First-principles data

r2SCAN run on Ni₂PtMn (P4/mmm) (remark: doubtful) finished: mean carrier speed at the Fermi energy = 4.472 10⁵ m/s